Simulation summary

Sc4ZrCd5 (P4/mmm, no. 123) (fixed Sc4ZrZn5 cell) was studied in r2SCAN+D3(BJ), where its density of states within about 0.2 eV of the Fermi level equals 0.907 states/eV per atom.

Within WC, Pd4Cu3Sn2 (C2/m, no. 12) (under biaxial strain of +2% in the (100) plane) is found to have a density of states within about 0.2 eV of the Fermi level of 0.299 states/eV per atom.

Nb2TaMo6 (C2/m, no. 12) ([100] axis strained by -4.5%, remaining dimensions unchanged) was studied in GGA-PBEsol, where its density of states within about 0.2 eV of the Fermi level equals 0.502 states/eV per atom, its energy relative to the unstrained cell equals 45.06 meV/atom and its uniaxial stress, positive in tension equals -20.67 GPa.

Within v2-sregTM, Ta4Mn (I4/m, no. 87) is found to have a density of states within about 0.2 eV of the Fermi level of 0.822 states/eV per atom.

Within LDA (VWN), Mo4IrRhCu2 (P4/mmm, no. 123) is found to have a density of states within about 0.2 eV of the Fermi level of 1.143 states/eV per atom.

Within r²SCAN, In3BN3P (Cm, no. 8) is found to have a density of states within about 0.2 eV of the Fermi level of 0.045 states/eV per atom.

Within r2SCAN+rVV10, Mo3Rh4Co (Cmm2, no. 35) is found to have a density of states within about 0.2 eV of the Fermi level of 1.024 states/eV per atom.

Within HSE, NpH2 (Fm-3m, no. 225) (remark: not the ground state; doubtful: the cell's symmetry or starting geometry may have kept it from a lower structure) is found to have a density of states within about 0.2 eV of the Fermi level of 0.407 states/eV per atom and a spin polarisation near the Fermi level of 53.94 %.

Ti3Mo2Al (P4/mmm) (at 12 GPa) was studied in r²SCAN, where its density of states within about 0.2 eV of the Fermi level equals 0.937 states/eV per atom.

Within r2SCAN+rVV10, SiTe (Imma, no. 74) is found to have a density of states within about 0.2 eV of the Fermi level of 0.111 states/eV per atom.

Within AM05, Y2Ir2Co (Immm) (at 15 GPa) is found to have a density of states within about 0.2 eV of the Fermi level of 0.989 states/eV per atom, a spin polarisation near the Fermi level of -44.21 % and a largest spin moment on one atom of 0.814 μB.

NbWMoS6 (P3m1, no. 156) was studied in GFN1-xTB (tight binding) (remark: doubtful: it relaxed to a cell whose proportions differ from the given one's by over 8%), where its density of states within about 0.2 eV of the Fermi level equals 0.495 states/eV per atom, its shear modulus (Hill average) equals 27.65 GPa, its Young's modulus (Hill average) equals 71.34 GPa, its elastic constant C11 equals 158.3 GPa, its elastic constant C12 equals 40.63 GPa and its elastic constant C13 equals 14.17 GPa.

Within AM05, LaZn2GaAl (Imm2, no. 44) ((001) in-plane biaxial strain of +1%, no out-of-plane cell relaxation) is found to have a density of states within about 0.2 eV of the Fermi level of 0.299 states/eV per atom.

Within HSE03, HfSe (P6_3/mmc, no. 194) is found to have a density of states within about 0.2 eV of the Fermi level of 0.211 states/eV per atom.

PtTe (P6_3/mmc, no. 194) (fixed MgTe cell) was studied in GGA-PBEsol, where its density of states within about 0.2 eV of the Fermi level equals 0.697 states/eV per atom and its mean Fermi velocity equals 5.014 10⁵ m/s.

Within r²SCAN, a sheet of NbSeTe is found to have a density of states within about 0.2 eV of the Fermi level of 1.009 states/eV per atom and a mean in-plane Young's modulus of the sheet of 75.87 N/m.